Calculated properties

## bare monoclinic HfO2(-111), one impact of a neutral 25 eV Xe atom, incident along the normal, on a line that passes 0.80 Å from O 1.2 Å below the top and 1.59 Å from Hf 1.2 Å below the top, slab at 0 K, at the moment of the greatest force on the projectile
r2SCAN results
remark: not checked against measurements; one trajectory, not a mean
potential energy with respect to the substrate at rest and the projectile at infinite separation: 12.21 eV